| Crystal | Symmetry | Functional | Result |
|---|---|---|---|
| Ir₂WTa | Pmma | r²SCAN | ⟨V_Bader⟩(Ta) 12.4 Å³; ⟨V_Bader⟩(W) 13.5 Å³; ⟨V_Bader⟩(Ir) 17.8 Å³ |
| D03 WTa₃ | - | r²SCAN | ⟨V_Bader⟩(Ta) 16.4 Å³; ⟨V_Bader⟩(W) 20.3 Å³ |
| C₅H₆AgNO₃ | P2₁ | r2SCAN+rVV10 | ⟨V_Bader⟩(Ag) 19.6 Å³; ⟨V_Bader⟩(C) 7.0 Å³; ⟨V_Bader⟩(O) 15.8 Å³; ⟨V_Bader⟩(N) 13.2 Å³; ⟨V_Bader⟩(H) 5.6 Å³ |
| Hf4MnRu5 | P4/mmm | r²SCAN | ⟨V_Bader⟩(Hf) 12.7 Å³; ⟨V_Bader⟩(Mn) 11.4 Å³; ⟨V_Bader⟩(Ru) 20.2 Å³ |